Computed values

A neutral vacant antimony site (VSb) (4-fold site) in LaAgSb2 (space group P4/nmm) (calculated in a cell of 32 atoms) was studied in DFT (r2SCAN) (remark: doubtful), where its density of states within about 0.4 eV of the Fermi energy equals 0.210 states/eV per atom. The (001) surface of Ag8Al (space group I4/mmm) (8.1 Å film) was studied in DFT (PBEsol), where its surface formation energy equals 1.18 J/m². Sb substituting for Cd in rock-salt CdS (space group Fm-3m) (12.5% Sb) was studied in DFT (r2SCAN), where its unit cell dimension a equals 5.497 Å, its ⟨d⟩ from the doped site to its 6 NNs equals 2.757 Å and its change in average atomic volume equals 2.426 %. Within DFT (PBEsol), Zr substituting for Nb in NbSi2 (space group P3112) (1 in 9) is found to have a ΔE_sub of 0.06 eV. The (100) face of TiCoSn (space group Pnma) (12.4 Å thick layer) was studied in DFT (r2SCAN), where its mean nearest-neighbour distance equals 2.445 Å, its film thickness (nucleus to nucleus) equals 10.79 Å and its shortest interatomic contact equals 2.329 Å. Within rev-vdW-DF2, BiSb3S2Se2Te2 (space group Pm) is found to have a formation energy from the elements of -0.26 eV/atom. Within DFT (r2SCAN), the neutral boron interstitial (B_i) in Hf4CuGa (space group P4/mcc) (vs. pure elements, 24 atoms/cell) is found to have an E_f of 0.10 eV. Within r²SCAN+D3(BJ), a neutral mercury-on-zinc antisite (HgZn) (site 2 of 5) in ordered Hg0.375Zn0.625S (space group Pm) (vs. pure elements, 32 atoms/cell) (remark: doubtful: it includes the strain energy of another functional's geometry) is found to have an E_f of 1.41 eV. Within DFT (r2SCAN), a neutral Au-on-Pt antisite in PtAu4 (space group I4/m) (30-atom cell) is found to have a density of states within about 0.4 eV of the Fermi energy of 0.310 states/eV per atom. A freestanding sheet of ordered Hf0.6Ti0.4S0.8Se1.2 (space group Cm) (1 layer thick) was studied in HSE06+D3(BJ) (remark: doubtful: it includes the strain energy of another functional's geometry), where its formation energy from the elements equals -1.39 eV/atom. A neutral Zr vacancy in ZrS2I2 (space group C2/m) (30-atom cell, from the pure elements) was studied in MACE-MPA-0+D3(BJ) (machine-learned potential), where its E_f equals 6.00 eV. A neutral S-on-Se antisite (site 1 of 3) in Pb8Sn2S5Se5 (space group P-1) (40-atom cell, from the pure elements) was studied in DFT (PBEsol), where its E_f equals -0.03 eV. Within DFT (r2SCAN), V2W3N5 (space group Cm) is found to have a unit cell dimension a of 7.390 Å, a length of lattice vector b of 2.824 Å and a c of 9.629 Å. CuCoSi (space group P-62m) was studied in DFT (r2SCAN), where its crystal density equals 7.334 g/cm3, its mean nearest-neighbour distance equals 2.299 Å, its unit cell dimension a equals 6.083 Å, its c equals 3.191 Å and its average distance from Cu to its 15 nearest neighbors equals 2.729 Å. The (001) face of Mg2SiO4 (space group Fddd) (13.5 Å thick layer) was studied in DFT-LDA (remark: doubtful: it includes the strain energy of another functional's geometry), where its surface formation energy equals 1.34 J/m². Within DFT (r2SCAN), Zr6NbBi (space group Amm2) is found to have an atomic volume of 22.7 Å³ per atom. The (110) face of RhPt5 (space group P4/mmm) (7.8 Å thick layer) was studied in DFT (PBEsol), where its surface formation energy equals 2.33 J/m². Within DFT (r2SCAN), the (11-20) face of CaSn2 (space group R-3m) (4.4 Å thick layer) is found to have an E_vac − E_F of 3.47 eV. A neutral vacant scandium site (VSc) (12-fold site) in Sc3CoIn2 (space group P4/mmm) (vs. pure elements, 24 atoms/cell) was studied in r²SCAN+rVV10 (remark: doubtful), where its E_f equals 1.73 eV. BaIrSnGe (space group P4/nmm) was studied in hybrid DFT (HSE06), where its density of states within about 0.2 eV of the Fermi energy equals 0.319 states/eV per atom. Sc4GeAs2Se (space group P2/m) was studied in DFT (r2SCAN), where its density of states within about 0.4 eV of the Fermi energy equals 0.192 states/eV per atom. Within HISS, aluminum-site nickel (NiAl) in MgLa3Al2 (space group P4/mmm) (1 in every 8 substituted) is found to have a density of states within about 0.4 eV of the Fermi energy of 0.553 states/eV per atom. Within DFT (r2SCAN), barium-site lanthanum (LaBa) (5-fold site) in Ba2OFAt (space group C2/m) (1 in every 12 substituted) is found to have a theoretical largest spacing between adjacent energy levels near the Fermi level of 3.057 eV and a theoretical HOMO-LUMO energy gap ΔE_HL of 0.000 eV. Within DD-PBE0, a neutral tellurium interstitial (Te_i) in RbTe (space group Pbam) (calculated in a cell of 32 atoms) is found to have a theoretical largest spacing between adjacent energy levels near the Fermi level of 1.925 eV and a theoretical HOMO-LUMO energy gap ΔE_HL of 1.925 eV.